Calculated properties

Within DD-r2SCANH with spin-orbit coupling, Be2S3Zn (Fdd2, No. 43) is found to have an excess of the least direct gap over the band gap by DD-r2SCANH of 0.00 eV. wurtzite magnesium selenide (P63mc, No. 186) was studied in r2SCAN+rVV10, where its binding energy of a hydrogen-like donor equals 73.6 meV, its orbital radius of a hydrogen-like donor equals 14.7 Å and its static permittivity that screens a point charge equals 6.7. Al2O3 (Pbcn) was studied in HSE06, where its calculated band gap equals 7.50 eV. Experiment gives Al2O3 (α (sapphire), R-3c) a band gap of 8.8 eV. Antisite selenium on the indium sublattice in ε-indium(II) selenide was studied in the study of a defect in DD-RSH-CAM (with r2SCAN+rVV10's lattice and size correction), where its defect's donor level by DD-RSH-CAM, below the conduction-band bottom equals 1.31 eV. A (100) slab of O13Ra3V4 (C2/c, No. 15) was studied in r2SCAN (remark: about 2.1 eV more on a face of like energy), where its semilocal electron affinity equals 2.33 eV and its semilocal ionisation energy equals 5.69 eV. CdNa2S4Sn (I-4, No. 82) was studied in r2SCAN, where its volume equals 26.6 Å³ per atom. A (102) slab of As3In4P (I-42m, No. 121) was studied in the study of adsorption in HSE06+D4 (starting from r2SCAN+rVV10's structures), where its adsorption energy of O by HSE06+D4 equals 0.97 eV, its adsorption energy of S by HSE06+D4 equals 0.12 eV and its adsorption energy of O less that of S by HSE06+D4 equals 0.854 eV. BaGaN (Cmcm, No. 63) was studied in r2SCAN, where its energy of formation equals -0.64 eV per atom. Within r2SCAN, the (111) surface of ScGeSi (Cmcm) is found to have a work function of 4.13 eV. Within r2SCAN, TiW8 (I4/mmm, No. 139) is found to have an adsorption energy of H2O by r2SCAN of -0.70 eV, an adsorption energy of NH3 by r2SCAN of -1.04 eV and an adsorption energy of H2O less that of NH3 by r2SCAN of 0.34 eV. Within HSE06, Be2P3Pb2Sb (C2, No. 5) is found to have a calculated band gap of 0.00 eV. Within r2SCAN, Na2Cu2ThS4 (C2/m) is found to have a density of 4.70 g/cm³, an energy above competing phases of 28 meV/atom and a cohesive energy of 4.41 eV/atom. A (20-3) slab of BiBrMgS2 (C2/m, No. 12) was studied in r2SCAN, where its surface energy equals 0.36 J/m². Boron at an interstitial site in N5Sc4Zr (Immm, No. 71) was studied in r2SCAN, where its binding energy of one added B atom equals -4.48 eV, its volume that one added B atom takes up equals 8.1 Å³ and its change of the cell's net moment with one B atom added equals 0.00 μB. Al24O48PSe3Sr16 (F-43m, No. 216) was studied in HSE06, where its calculated band gap equals 0.00 eV. BaPd2S4 (P21/m, No. 11) was studied in r2SCAN+rVV10, where its net moment equals 0.00 μB per atom.